Compound & Symmetry & Method & Remark & Energy of mixing from MgNi2P2 and MgNi2As2 in the I4/mmm structure [meV/atom] \\
\hline
Mg2Ni4As3P & Amm2 & PET-OMat-S (machine-learned potential) & doubtful: the cell and its end members may not have kept one structure & 4.679 \\